{"formula": "cubic Zn3Sb4O6F6", "sg": "I-43m", "xc": "r²SCAN", "principal EFG component Vzz at the Zn site [×10²¹ V/m²]": -2.38, "quadrupole asymmetry parameter for zinc": 0.00, "unsigned quadrupole coupling constant (QCC) of Zn [MHz]": 7.02, "frequency of the uppermost Zn NQR line [MHz]": 2.11, "principal EFG component Vzz at the Sb site [×10²¹ V/m²]": -38.6, "quadrupole asymmetry parameter for antimony": 0.00}
{"formula": "tetragonal AuAg2SiS4", "sg": "I-42m", "xc": "r²SCAN", "mean Bader charge on silver atoms [e]": 0.48, "mean Bader charge on gold atoms [e]": 0.31, "mean Bader charge on silicon atoms [e]": 2.67, "mean Bader charge on sulfur atoms [e]": -0.98}
{"formula": "monoclinic Pt5Ni5V2", "sg": "C2/m", "xc": "r²SCAN", "Fermi-level DOS projected onto V 3d orbitals (per eV per V atom)": 1.18, "Fermi-level DOS projected onto Ni 3d orbitals (per eV per Ni atom)": 1.05, "Fermi-level DOS projected onto Pt 5d orbitals (per eV per Pt atom)": 0.46}
{"formula": "monoclinic Ga2Cu2Se7Cl8", "sg": "C2/c", "xc": "r2SCAN+rVV10 shifted to the HSE06 gap", "index of refraction for b-polarized light (589 nm)": 2.15, "refractive index n in the crystallographic c direction at λ = 589 nm": 2.19, "RI (589 nm, ⊥ bc plane)": 2.39}
{"formula": "Tl2Te3O7", "sg": "P-1", "xc": "r²SCAN", "mean Bader basin volume V_Bader of Tl [Å^3]": 29.4, "mean Bader basin volume V_Bader of Te [Å^3]": 19.0, "mean Bader basin volume V_Bader of O [Å^3]": 15.1}
{"formula": "trigonal InSeI (indium selenoiodide)", "sg": "P3m1", "xc": "r2SCAN+rVV10", "energy above the convex hull [meV atom⁻¹]": 0.0, "atomisation energy per atom [eV/atom]": 2.92, "crystallographic density Dx [g/cm^3]": 5.71, "SOC-corrected formation energy [eV/atom]": -0.648, "experimental value": "InSeI (tetragonal, I41/a): density = 4.69 g/cm³ (experimental density, not X-ray)"}
{"formula": "triclinic CoS2O8", "sg": "P1", "xc": "r2SCAN+U", "n(Co 3d) per atom summed over filled states": 6.8, "normalized first moment of the occupied Co 3d projected density of states about the VBM [eV]": -4.89, "n(S 3p) per atom summed over filled states": 1.2, "normalized first moment of the occupied S 3p projected density of states about the VBM [eV]": -6.20, "n(O 2p) per atom summed over filled states": 4.8, "normalized first moment of the occupied O 2p projected density of states about the VBM [eV]": -3.18}
{"formula": "monoclinic Ti2BaF10", "sg": "C2/c", "xc": "r2SCAN shifted to the HSE06 gap", "zero-frequency electronic refractive index": 1.62, "high-frequency dielectric constant ε∞": 2.61, "589 nm refractive index": 1.64, "long-wavelength refractive-index anisotropy": 0.036, "birefringence value (Δn) at λ = 589 nm": 0.038, "Abbe coefficient": 47}